| compound | space group | system | theory | result |
|---|---|---|---|---|
| marcasite-type NiSe2 | Pnnm | (120) surface, no spin | DFT (PBEsol) | surface energy 0.35 J/m² |
| manganese rhenium fluoride (MnReF6) | R-3, No. 148 | - | r2SCAN+U | calculated band gap 2.61 eV |
| Bi2Pb2O2S3 | C2/m, No. 12 | - | HSE06 hybrid DFT | calculated least direct gap 1.78 eV |
| Mo3B4 | Immm | - | r2SCAN meta-GGA | bulk modulus 322 GPa |
| anatase-type ZrO2 | I41/amd | - | r2SCANh | net magnetic moment 0.00 μB per atom |
| MgNa2SiO4 | Pc, No. 7 | - | r2SCAN meta-GGA | formation energy -2.67 eV per atom |
| Y2SiSe | Cmcm, No. 63 | - | r2SCAN meta-GGA | formation energy -1.48 eV per atom |
| MnCoAl2 | I4/mmm | double counting: fixed, bands: r2scan, kelvin: 600 | r2SCAN+DMFT at 600 K with a fixed double counting, paramagnetic, with an assumed rate for phonons | resistivity at 600 K by DMFT 91 μΩ cm; paramagnet's Seebeck coefficient at 600 K by DMFT -8 μV/K |
| Hg4In5Te | C2/m | (001) surface | r2SCAN+rVV10 | surface energy 0.54 J/m² |
| PdGe2 | Pnnm | wavelength: 380, thickness: 10 | r2SCAN+rVV10 | least plasma energy over polarisations 4.49 eV; ratio of the second-greatest to the greatest of the three principal plasma energies 0.74; reflectance at 380 nm 61 %; plasmonic quality −ε1/ε2 at 380 nm 0.26; lightness L* 78; redness a* -2 |
| Al2ScCON | R-3m, No. 166 | - | G0W0@r2SCAN | calculated least direct gap by G0W0 with spin-orbit coupling 2.61 eV; calculated excess of the least direct gap over the band gap by G0W0 with spin-orbit coupling 1.18 eV |
| ordered Mg0.5Hg0.5Te | I-42d, No. 122 | temperature: 300 | HSE06 hybrid DFT | lattice thermal conductivity along c at 300 K by the Boltzmann equation in HSE06 1.21 W/(m K) |